First-principles data

r²SCAN+rVV10 predicts that a gain peak (mostly the C-N stretch of NH bonded to C and Ru) in the infrared difference spectrum (after less before, reacting groups only, field normal to the surface, 20 cm-1 line width) of the step aniline → NHPh* + H* (aniline dissociates at a bond to H) on bare Ru(0001) (1.0 nm² cell) (remark: not checked against measurements; the product may have lower forms) has an IR intensity gain per cell, expressed as a single line of equal peak height of 1.4 km/mol.
r²SCAN+rVV10 predicts that a gain peak (mostly the antisymmetric C-F stretch of CF bonded to C and two F; the higher in wavenumber of 2 such) in the infrared difference spectrum (after less before, reacting groups only, field normal to the surface, 20 cm-1 line width) of the step OH* + CF3COOH → O2CCF3* + H2O on hydroxylated m-HfO2(-111) with 2.3 terminal and 2.3 bridging OH groups per nm² (1.3 nm² surface cell) (remark: not checked against measurements; the product may have lower forms) has an IR intensity gain per cell, expressed as a single line of equal peak height of 140 km/mol.
r²SCAN+rVV10 gives a gain peak (mostly the O-C stretch of CH3 bonded to O) in the infrared difference spectrum (after less before, reacting groups only, field normal to the surface, 20 cm-1 line width) of the step O-H* + Hf(OMe)4 → O-Hf(OMe)3* + MeOH on SiO2(101) (α-cristobalite, 4.9 single silanols/nm²) (1.6 nm² surface cell) (remark: not checked against measurements; the product may have lower forms) an IR intensity gain per cell, expressed as a single line of equal peak height of 170 km/mol.
r²SCAN+rVV10 predicts that a gain peak (mostly the symmetric Ge-H stretch of GeH3 bonded to Ge) in the infrared difference spectrum (after less before, reacting groups only, field normal to the surface, 20 cm-1 line width) of the step Ge2H6(g) → GeH3* + GeH3* (at neighbouring atoms of two dimers in one row (bare Ge and bare Ge)) on otherwise H-terminated Si(001)-2×1 (2.4 nm² surface cell) (remark: not checked against measurements; this method's intensities are noisy on Si and Ge, and weak ones by twofold or more; the product may have lower forms) has an IR intensity gain per cell, expressed as a single line of equal peak height of 48 km/mol.
r²SCAN+rVV10 predicts that a gain peak (mostly the skeletal bend at N bonded to two C and Hf) in the infrared difference spectrum (after less before, reacting groups only, field normal to the surface, 20 cm-1 line width) of the step Ge-H* + Hf(NEtMe)4 → Ge-Hf(NEtMe)3* + HNEtMe on H-terminated Ge(100)-(2×1) (one H per dimer atom) (1.3 nm² surface cell) (remark: not checked against measurements; this method's intensities are noisy on Si and Ge, and weak ones by twofold or more; the product may have lower forms) has an IR intensity gain per cell, expressed as a single line of equal peak height of 17 km/mol.
r²SCAN+rVV10 gives a gain peak (mostly the bend of NH bonded to Hf and Si) in the infrared difference spectrum (after less before, reacting groups only, field normal to the surface, 20 cm-1 line width) of the step N-H* + HfCp(NMe2)3 → N-Hf(C5H5)(NMe2)2* + HNMe2 on β-Si3N4(0001) with NH2 and NH coverages of 6.0 and 6.0 nm⁻² (1.5 nm² surface cell) (remark: not checked against measurements; the product may have lower forms) an IR intensity gain per cell, expressed as a single line of equal peak height of 72 km/mol.
r²SCAN+rVV10 predicts that a gain peak (mostly the Ge-H stretch of GeH bonded to Ge and two Si) in the infrared difference spectrum (after less before, reacting groups only, field normal to the surface, 20 cm-1 line width) of the step Si-H* + Hf(NMe2)4 → Si-Hf(NMe2)3* + HNMe2 on Si0.5Ge0.5(100)-(2×1) with the single dangling bond of every dimer atom passivated by H (1.2 nm² surface cell) (remark: not checked against measurements; this method's intensities are noisy on Si and Ge, and weak ones by twofold or more; one random arrangement of the alloy; the product may have lower forms) has an IR intensity gain per cell, expressed as a single line of equal peak height of 12 km/mol.
r²SCAN+rVV10 predicts that a gain peak (mostly the Si-H stretch of SiH bonded to Ge and two Si) in the infrared difference spectrum (after less before, reacting groups only, field normal to the surface, 20 cm-1 line width) of the step GeH4(g) → GeH3* + H* (at the two atoms of one dimer (bare Si and bare Si)) on clean Si0.75Ge0.25(001)-2×1 (2.4 nm² surface cell) (remark: not checked against measurements; this method's intensities are noisy on Si and Ge, and weak ones by twofold or more; the product may have lower forms) has an IR intensity gain per cell, expressed as a single line of equal peak height of 16 km/mol.
r²SCAN+rVV10 predicts that a gain peak (mostly the antisymmetric N-H stretch of hydrogen-bonded NH2 bonded to Al) in the infrared difference spectrum (after less before, reacting groups only, field normal to the surface, 20 cm-1 line width) of the step N-H* + Hf(NMe2)4 → N-Hf(NMe2)3* + HNMe2 on NH2/H-terminated AlN(10-10) (one NH2 on each surface Al, one H on each surface N) (0.9 nm² surface cell) (remark: not checked against measurements; noisy force constants; the product may have lower forms) has an IR intensity gain per cell, expressed as a single line of equal peak height of 5.2 km/mol.